Simulation summary

[DFT (r2SCAN)] Ti2GaSi (Pmma): mean atomic volume = 15.5 Å^3/atom
[hybrid DFT (HSE06)] LiLaY2TiO7 (P2_1): calculated smallest valence-to-conduction band separation at the same k-point = 4.91 eV, calculated SOC-corrected band gap = 4.87 eV
[DFT (r2SCAN)] NaSrAs (P4/nmm), (110) surface plane: specific surface energy = 0.57 J/m2
[r2SCAN+rVV10] InZr3F13 (R-3m): incompressibility = 41 GPa
[r2SCAN+rVV10] ScHf(CN2)2N (C2/m): magnetization M = 0.00 μB per atom
[DFT (r2SCAN)] BaB8 (P4/mmm): density = 3.67 g/cc, atomisation energy per atom = 6.01 eV atom⁻¹, density of states at the Fermi level = 0.105 per eV per atom
[DFT (r2SCAN)] MnFeSc2O6 (P31m), (11-20) surface (remark: may be polar): specific surface energy = 1.15 J/m2
[r2SCAN+rVV10] KSbO2 (C2/c): formation energy per atom = -1.70 eV atom⁻¹
[DFT (r2SCAN)] AlGe4 (P-1): density = 4.69 g/cc, E_hull (compound itself excluded from the hull) = 78 meV per atom, atomisation energy per atom = 3.74 eV atom⁻¹, density of states at the Fermi level = 0.18 per eV per atom
[hybrid DFT (HSE06)] Zr3O3N2 (Cmcm): calculated E_gap = 4.08 eV
[r2SCANh] NaThTaO5 (P4/nmm): magnetization M = 0.00 μB per atom
[DFT (r2SCAN)] Ta15MnC16 (Im-3m): formation energy per atom = -0.62 eV atom⁻¹
[HSE06 with spin-orbit coupling] BaTa2Se2S2 (Pmm2): E_g,dir − E_g (HSE06+SOC) = 0.14 eV, decrease in the HSE06 bandgap on including SOC = 0.04 eV
[DFT (r2SCAN)] Li5N (C2/m): mean atomic volume = 14.4 Å^3/atom
[r2SCAN+DMFT at 600 K with a fixed double counting, paramagnetic] TaNb3C4 (Cmmm): paramagnetic DMFT band gap = 0.0 eV, DMFT mass renormalization = 1.05, Sommerfeld constant per formula unit calculated within DMFT = 6.4 mJ/(mol K²), max. local √⟨m_z²⟩ (DMFT) = 1.64 Bohr magnetons, largest screened local moment along one axis from paramagnetic DMFT = 0.02 Bohr magnetons
[DFT (r2SCAN)] Al3O4 (P1): formation energy per atom = -3.08 eV atom⁻¹
[r2SCAN+rVV10] Y2TaTe5 (P312): formation energy per atom = -1.15 eV atom⁻¹
[DFT (r2SCAN)] ZnAl2B2ON4 (P2_1): E_hull (compound itself excluded from the hull) = 35 meV per atom
[DFT (r2SCAN)] Ba2AgAu6 (I4/mmm): magnetization M = 0.00 μB per atom
[DFT (r2SCAN)] Sc4B3Bi (Cmme): formation energy per atom = -0.69 eV atom⁻¹
[DFT (r2SCAN)] BiGaO3 (Pmc2_1): calculated E_gap = 2.80 eV
[DFT (r2SCAN)] TaMoO4 (P-1): maximum local moment m_max = 1.13 Bohr magnetons, μ_0M = 0.00 T, energetic preference for ferromagnetism over the lowest-lying alternative ordering = -127.1 meV per magnetic atom
[DFT (r2SCAN)] Nd4CuMn3P3O4Te (P4/nmm) (remark: 4f moments left out): maximum local moment m_max = 3.69 Bohr magnetons, μ_0M = 0.00 T, energetic preference for ferromagnetism over the lowest-lying alternative ordering = -505 meV per magnetic atom
[r2SCAN+rVV10] CsGa3Te8Cl12 (P1): magnetization M = 0.00 μB per atom
[r2SCAN+rVV10] BiPtS3 (P2_1/m): mean atomic volume = 22.2 Å^3/atom
[DFT (r2SCAN)] Gd2NbO5 (P4mm): calculated E_gap = 0.00 eV
[the learned potential PET-MAD, at its own relaxed structure and not DFT's] Y2GaP3 (Pnma): mean atomic volume of the MLFF-optimized structure = 21.98 Å^3/atom, MLIP formation energy (MLIP-relaxed structures) = -1.221 eV atom⁻¹, energy relative to competing phases from a machine-learning potential at its own optimized geometries = 214 meV per atom
[DFT (r2SCAN)] Zr5B3 (P-3m1): density = 6.31 g/cc, E_hull (compound itself excluded from the hull) = 28 meV per atom, atomisation energy per atom = 6.45 eV atom⁻¹, density of states at the Fermi level = 0.58 per eV per atom
[DFT (r2SCAN)] Sr3CoNbN4 (P21/c): mean atomic volume = 17.6 Å^3/atom
[DFT (r2SCAN)] CaMnZnP2 (P2_1/m): mean atomic volume = 19.2 Å^3/atom
[DFT (r2SCAN)] MgV2TcO6 (R3): density = 5.20 g/cc, atomisation energy per atom = 5.85 eV atom⁻¹, density of states at the Fermi level = 0.15 per eV per atom
[DFT (r2SCAN)] BaCr2Te4 (P2/c): density = 5.42 g/cc, E_hull (compound itself excluded from the hull) = 51 meV per atom, atomisation energy per atom = 3.47 eV atom⁻¹